With DFT-r2SCAN, we obtain for a missing nitrogen atom (VN) in β-Si₃N₄ (charge -3, on the N site with 3 Si at 1.73 to 1.74 Å, atom: Si with 3 N at 1.84 to 1.87 Å and 1 Si at 2.44 Å, 1.5 Å from the defect) (remark: the vacancy's electrons may be shared out unevenly) a ground-state partial charge on silicon from Bader analysis of 1.69 e and a Bader charge difference Δq of Si (defective minus pristine crystal) of -1.39 e.
Calculations on interstitial O in amorphous InGaZnO4 (at a site where it rests at charge 0 as a peroxide ion, with O bonded to Ga at 1.86 Å, and O bonded to Zn at 2.01 Å, In at 2.15 Å) with HSE06 (relaxed in HSE06) (remark: a learned potential made the glass; not checked against measurements, and a related check on crystals missed; the RPA puts such levels lower in energy; one site in one model) yield a (2-/0) thermodynamic transition level below the conduction band edge of 0.97 eV.
Calculations on the reaction SiHOC(CH3)(CHC(CH3)(O))* → SiOC(CH3)(CHC(CH3)(O))* + H* on Ru(10-15) with harmonic transition-state theory on optB88-vdW//rev-vdW-DF2 (remark: the same calculation in rev-vdW-DF2 missed its lab check on barriers; a bond is so stretched that an adsorbate may be little more than its pieces) yield a log10(k_1/s⁻¹), forward step, T = 200 °C of 11.2, a log10(k_1/s⁻¹), forward step, T = 300 °C of 11.5 and a log10(k_1/s⁻¹), forward step, T = 400 °C of 11.7.
With r²SCAN-D4//ωB97X-D3(BJ), we obtain for the gas-phase dissociative electron attachment e⁻ + HfEt(NMe2) → Hf(NMe2) + C2H5⁻ (remark: not checked against measurements; the spin-orbit correction may lower a closed shell slightly too much) a thermodynamic threshold energy at 0 K of 3.13 eV.
Calculations on the gas-phase electron-impact dissociative ionization e + SiH₃Cl → SiH₂Cl⁺ + H + 2e with CCSD(T)//ωB97X-D3(BJ) (remark: not checked against measurements) yield a thermodynamic threshold energy at 0 K of 11.76 eV.
Calculations on the reaction HBr(g) → HBr(surface, split or whole) on (0001)-oriented α-Al₂O₃ with 0.7 HBr/nm² adsorbed on a previously adsorbate-free surface (1.37 nm² supercell) with HSE06//r²SCAN+rVV10 (remark: not checked against measurements) yield an average reaction energy from zero to this coverage of -2.03 eV.
With PBEsol (partly with r²SCAN force constants) + T-matrix and Boltzmann transport, we obtain for carbon-site gallium (GaC) in 4H-SiC in P6₃mc (4H, C(h) site, charge state +1, 2 unpaired electrons, free-carrier scattering neglected, defect concentration 1×10²⁰ cm⁻³) (remark: the same calculation in r2SCAN missed its lab check on dopants that give free carriers; the defect's scattering is probably a little low; leaves out scattering by the defect's spin or reorientation; from a small supercell, whose images affect the defect strongly; sensitive to a small gap between the defect's levels) a mean phonon-defect scattering rate at 2 THz (force-constant perturbation only) of 1.3 ns⁻¹, a mean phonon-defect scattering rate at 3 THz (force-constant perturbation only) of 8.1 ns⁻¹, a mean phonon-defect scattering rate at 4 THz (force-constant perturbation only) of 34 ns⁻¹, a mean phonon-defect scattering rate at 6 THz (force-constant perturbation only) of 340 ns⁻¹, a mean phonon-defect scattering rate at 8 THz (force-constant perturbation only) of 210 ns⁻¹ and a mean phonon-defect scattering rate at 12 THz (force-constant perturbation only) of 120 ns⁻¹.
With DFT-r2SCAN, we obtain for a Ga vacancy near the interface of Al2O3 on GaN(0001) (6.1 Å into the GaN from interface 1, the Ga face, (0001), of GaN against Al2O3, at a site bonded to 4 N) (remark: one site in one model; not converged with the cell's size; the same calculation in HSE06 missed its lab check) a (-2/-3) charge transition level above the VBM of GaN of 1.64 eV.